First-principles data

We ran HSE06 on r2SCAN+rVV10 geometries on beryllium and silicon co-doped AlN, rocksalt phase, at 8.33% and 8.33% of the cation sites, respectively (zero stress, one Al₄₀Be₄Si₄N₄₈ special quasirandom structure (SQS)) (remark: the same calculation in r2SCAN+rVV10 missed its lab check) and found that its total energy difference with respect to the wurtzite phase is 356.8 meV per formula unit. We ran rev-vdW-DF2 on H2 adsorbed on Al-terminated γ-TiAl(110) precovered with 7.3 I per nm² (1.37 nm² cell) (remark: the surface itself rearranges; the layer rearranges into a lower form than its reference; an adsorbed state may be short-lived; the search may have missed a lower arrangement of the layer; may include a further rebuilding of the surface) and found that its q_Bader(ads) is -0.01 e, its ΔΦ_ads is 0.00 eV and its maximum harmonic vibrational wavenumber of the adsorbate is 4278 1/cm. When the band of the bend of NH bonded to two Si (mixed with the wag of NH2 bonded to Si; torsion of NH2 bonded to Si; the lower in wavenumber of 2 such; one mode per cell) at the reacting site after the step Mo(CO)6 → Mo(CO)5* + CO on β-Si₃N₄(0001) surface terminated with 6.0 NH₂ and 6.0 NH per nm² (1.5 nm² supercell) is calculated with r2SCAN+rVV10 (remark: not checked against measurements; the product may have lower forms; less sure, as it couples to atoms that were held), the infrared band strength per cell for out-of-plane polarisation is 3.5 km/mol. When an O atom (bonded to 1 Ga and 2 Zn at 1.83 to 1.96 Å) in amorphous Ga-Zn-O with Ga:Zn = 1:5 (defect-free, melt-quenched sample 4) is calculated with r2SCAN with semicore states (remark: such values missed their lab check; a learned potential made the glass), the electric quadrupole coupling constant C_Q of the O-17 nucleus is 4.79 MHz. When a free-standing 0.57 nm diameter [100] nanowire of osmium monosilicide (OsSi) (Pm3̄m) (6-atom Os₃Si₃ repeat unit) is calculated with PBEsol on rescaled r2SCAN geometries (remark: functionals differ widely on its moments; its moments gain little, and may vanish with more k-points), the N(E_F) is 0.799 states/(eV atom). When MgZnO2 (Pmc21) with Sb on 12.5% of the Zn sites (2.6×10²¹ cm⁻³) (ordered alloy, periodic array of neutral dopants, at the undoped r2SCAN lattice, site symmetry m, no spin-orbit coupling) is calculated with TASK on r2SCAN geometries (remark: not checked against measurements; the host is distorted throughout the cell; another form is close in energy, and other methods may prefer it), the mean energy of the minority-spin Sb p level in the conduction band (above the valence band edge) is 5.42 eV, the bottom of the minority-spin Sb p level in the conduction band (above the valence band edge) is 4.40 eV, the top of the minority-spin Sb p level in the conduction band (above the valence band edge) is 7.13 eV, the filling of the minority-spin Sb p level in the conduction band is 0.0 % and the share on Sb of the minority-spin Sb p level in the conduction band is 45 %. We ran PBEsol on r2SCAN geometries on interstitial O (0.3 Å into the electrode from the electrode's outer plane; nearest its centre are O at 0.0 Å, Ti at 2.0 Å and Ti at 2.1 Å) in a stack of monoclinic HfO2(010) between TiN(001) electrodes with 7.5 more O per nm² (remark: atoms' shifts narrowly missed their lab check; one small model of the interface; includes a wider rearrangement of the stack; atoms move off their sites) and found that its initial-state N 1s binding energy shift due to the defect, for a single atom 2.7 Å from the defect centre is 0.14 eV, its initial-state N 1s core-level shift (CLS) in binding energy due to the defect for a single atom at 2.8 Å from its centre (lower in value of 2 inequivalent sites there) is 0.00 eV, its defect-induced initial-state N 1s binding-energy shift averaged over 2 atoms 2.8 Å from the defect center (higher-valued of 2 site types at that distance) is 0.14 eV, its initial-state O 1s binding energy shift due to the defect, for a single atom 3.0 Å from the defect centre is 0.20 eV, its initial-state N 1s core-level shift (CLS) in binding energy due to the defect for a single atom at 3.1 Å from its centre (lower in value of 2 inequivalent sites there) is -0.24 eV and its defect-induced N 1s BE shift without final-state effects (one atom 3.1 Å from the defect center, higher signed value of the 2 site types there) is -0.10 eV. When Al(CH₂CHCH₂)(CH₃)₂* → Al(CH₂CHCH₂)(CH₃)* + CH₃* on Al-terminated NiAl(100) is calculated with harmonic transition-state theory on optB88-vdW//rev-vdW-DF2 (remark: the same calculation in rev-vdW-DF2 missed its lab check on barriers), the log10 of the forward rate coefficient in s⁻¹ at 200 °C is 8.8, the log10 of the forward rate coefficient in s⁻¹ at 300 °C is 9.5, the log10 of the forward rate coefficient in s⁻¹ at 400 °C is 9.9, the 300 °C reverse rate constant per site at unit coverages, log10(k/s⁻¹) is 5.0 and the log10 of the reaction probability per gas-surface collision at 300 °C is 0.0. We ran rev-vdW-DF2 on the splitting of surface-bound HCOOH into surface-bound HCOO and H on the iridium (111) surface already carrying 1.9 ethylcyclopentadienyl ligands per square nanometer (1.61 nm² surface supercell) (remark: this method missed its lab check on clean surfaces' barriers; any barrier to entering the layer is left out) and found that its apparent activation energy relative to the gas-phase reactant is -0.44 eV. When the aqueous reaction H3PO4 + ZrF3(OSi(OH)3) → ZrF3(OP(O)(OH)2) + Si(OH)4 (undissociated molecules at 1 mol/L in pure water, no explicit solvent) is calculated with DLPNO-CCSD(T)/CBS//B3LYP-D4 plus ωB97M-V/SMD solvation (remark: checked against only a few measurements), the Gibbs free energy change for the reaction at 25 °C is -5.3 kJ/mol. We ran RPBE on rescaled r2SCAN geometries on cleavage through a sheet of Be on Mo sites in the (100) plane of molybdenum (Mo) (Im3̄m) (Be areal density 2.52 nm⁻², i.e. 1 per 4 in-plane primitive cells, uncharged cell, interlayer spacing 1.58 Å at the cut) (remark: the same calculation in r2SCAN missed its lab check; may be of another magnetic state) and found that its change in relaxed work of separation per Be atom (bulk-to-surface segregation energy, negative if embrittling) is -1.35 eV and its relaxed (W_sep − W_sep,pure)/W_sep,pure is -9.0 %. We ran r2SCAN+rVV10 on polar orthorhombic (Pca21) HfO₂ with Sc on 6.25% of the cation sites and compensating vacancies on 1.56% of the O sites ((001)-oriented film at -1% epitaxial strain, biaxial, one Hf₃₀Sc₂O₆₃ special quasirandom structure, uniform switching in which polar layers become spacers and vice versa) (remark: this method missed its lab check; real films switch at far lower fields) and found that its intrinsic coercive field from the maximum slope of the switching path, forward is 15.9 MV/cm and its intrinsic coercive field from max. dE/dP along the path, backward switching is 14.8 MV/cm. When the Ge-Sr pair (Ge_Zr–Sr_Zr) in m-zirconium dioxide (charge -1, spin 1/2, about C1 symmetry, nucleus: O with 1 Ge at 1.85 Å, 1 O at 2.12 Å, 1 Zr at 2.17 Å and 1 Sr at 2.54 Å, 2.12 Å from the atom with the most spin) is calculated with r2SCAN on HSE06 geometries (remark: this charge is never the stable one), the nuclear quadrupole coupling constant of ¹⁷O is 7.50 MHz and the spin density integrated over the atom's Voronoi cell is 0.463 electrons. When the vacancy-F pair (V_Ga–Fᵢ) in wurtzite gallium nitride (spin state with total moment 2 μB for defect charge 0 and 1 μB for defect charge -1) is calculated with HSE06 (remark: the same atoms are lower as another defect; the spin is unsure), the acceptor level (0/-) above E_v is 1.58 eV and the acceptor level (0/-) below E_c is 1.63 eV. We ran r2SCAN+rVV10 on the etch step (*Si)3Si(OCH3) + HCl(g) → (*Si)2SiCl(OCH3) + *SiH (HCl breaking the Si-Si back bond) on Si(111) with a monolayer of H (one on each outermost Si atom) (1.15 nm² supercell) and found that its ZPE correction to the activation energy from the adsorbed state is -0.08 eV, its change in zero-point energy from the separated reactants to the transition state is -0.03 eV, its zero-point contribution to the adsorption energy of the reactant is 0.05 eV and its ZPE correction to the reaction energy (separated reactants → product) is 0.06 eV. We ran HSE06 on r2SCAN geometries on an O atom (neighbours Ga at 1.85 Å (which has 4 O), Ga at 1.89 Å (4 O), Ga at 1.94 Å (3 O); 3.32 Å from the defect) at an O vacancy with one H 2.1 Å away (charge 0; as H on metal; the missing O was bonded to 3 Ga; the metals nearest to the vacant site are Ga at 1.7 Å, Ga at 2.2 Å, Ga at 2.4 Å, Ga at 3.2 Å and Ga at 3.4 Å) in amorphous In-Ga-O with In:Ga = 1:5 (remark: a learned potential made the glass; this form is never the stable one in HSE06) and found that its site-projected s spin magnetisation (PAW sphere) is 0.010 electrons and its p-electron spin moment of the atom within its PAW sphere is 0.049 electrons. We ran DD-PBE0 on HSE06 geometries on the Be-vacancy pair (Be_B–V_N) in h-boron nitride (P6₃/mmc) (at the measured lattice, charge +1, spin 1/2, about Cs symmetry, nucleus: Be with 3 N at 1.56 to 1.92 Å, part of the defect, 3.0 Å from the atom with the most spin) (remark: this charge is never the stable one; the sign means little, as η is near 1) and found that its ⁹Be nuclear quadrupolar coupling constant C_Q is -2.31 MHz. We ran harmonic transition-state theory on RPBE//rev-vdW-DF2 on (CH₃)₃CNH₂(ads) → CH₃C(CH₂)(CH₃)NH₂(ads) + H(ads) on Rh(111) at a F precoverage of 9.9 nm⁻² (1.01 nm² surface supercell) (remark: any barrier to entering the layer is left out; may be too fast, as any rise to the separated fragments isn't counted) and found that its log10 of the reactive sticking probability at 300 °C, assuming no blocking by the layer is -6.3. We ran r2SCAN+rVV10 on wurtzite AlN with Mg on 8.33% of the cation sites and V on 4.17% of the cation sites (stress-free, one quasi-random Al42Mg4V2N48 cell, uniform polarization reversal through the layered hexagonal structure) and found that its average displacement of the anions with respect to the cations is 1.169 Å and its average effective charge carried by an anion during switching is -2.97 e. We ran RPBE on Zr at the Ir(111)/TiN(111) coincidence interface with Ti-terminated TiN (one solute per 1.02 nm² of interface, lattice-matched at 16:13 surface cells with a 13.9° twist, mismatch strain of 0.8% and 0.8% taken up by TiN) (remark: the same calculation in r2SCAN missed its lab check; an idealized interface, with no sites tried inside the TiN; the conductor would break within itself first) and found that its solute-induced change in the work of separation per solute atom in the Rice-Wang model, solute on the TiN side after fracture (negative = embrittling) is 2.90 eV. When an Al vacancy in the interfacial region of pseudomorphic Al₀.₂₅Ga₀.₇₅N on GaN(0001) (Al₀.₂₅Ga₀.₇₅N side, 4.2 Å from interface 1, adjacent GaN (0001) with Ga polarity, 4 N bonded site) is calculated with HSE06 (remark: one site in one model; this method missed its lab check), the Fermi-contact term A_iso for N-14, atom of highest spin density, q = -2 is 37.8 MHz. We ran r2SCAN+rVV10 on AsH₃/chlorinated rutile-TiO₂(110) (Cl_t 2.6 nm⁻², Cl_br 2.6 nm⁻²) (undissociated, 0.87 molecules/nm²) and found that its minimum As-Ti distance between adsorbate As and surface Ti is 2.83 Å and its largest change in As–H bond distance upon adsorption is -0.019 Å. When an O atom (neighbours Zn at 2.10 Å (which has 5 O), In at 2.19 Å (5 O), In at 2.21 Å (5 O), In at 2.48 Å (6 O), In at 2.53 Å (6 O)) in amorphous In-Ga-Zn oxide (In:Ga:Zn = 2:1:3) (defect-free, quenched sample 7, 1 eV broadening, energy scale calibrated to ZnO's measured peak) is calculated with r2SCAN with a full core hole (remark: such values missed their lab check; a learned potential made the glass), the rising-edge energy at 0.25 Mb in the O K-edge absorption spectrum is 531.65 eV, the spectral centroid E_c of the oxygen K-edge absorption in the range 528 to 548 eV is 537.80 eV and the O K-edge XAS peak position (only peak) is 533.2 eV. When a Cl atom (in Cl3Nb; bonded to Nb, and to Si of the surface; Cl-Nb 2.91 Å, Cl-surface Si 2.13 Å) of reacted NbCl5 (split into Cl3Nb (on Ni and Si), Cl (on Si) and Cl (on Ni and Si)) on clean NiSi(010) slab (Miller indices referred to the Pnma cell with b shortest) (coverage 0.89 × 10¹⁴ cm⁻²) is calculated with r2SCAN ΔSCF on r2SCAN+rVV10 geometries (remark: not checked against measurements; the thin slab distorts; the surface is metastable, as it has a lower form; other products may be lower), the ΔE_B(Cl 2p3/2) + Φ(adsorbate-free surface), relative to the average over 5 Cl bonded to Nb in gaseous NbCl₅ is -2.55 eV, the initial-state part of the Cl 2p3/2 shift (relative to Cl bonded to Nb in gaseous NbCl5, a mean over 5 such atoms, after adding the adsorbate-free surface's work function) is -0.52 eV and the final-state (screening) part of the Cl 2p3/2 shift (relative to Cl bonded to Nb in gaseous NbCl5, a mean over 5 such atoms, after adding the adsorbate-free surface's work function) is -2.03 eV.